Simulation summary

Within rev-vdW-DF2, solid Ti(C9H18N2O)2 (C9H18N2O has SMILES CC1(C)C[N-]CCOCC[N-]C1) (hypothetical P21/c molecular crystal with 4 formula units in the primitive cell, packing taken from the Zr analog) is found to have a mean Ti–N bond distance of 1.965 angstrom, a mean Ti–O bond distance of 2.521 angstrom, a min. intermol. H-H dist. of 2.05 angstrom, a closest approach of carbon and hydrogen atoms in different molecules of 2.78 angstrom and a closest approach of oxygen and hydrogen atoms in different molecules of 2.59 angstrom.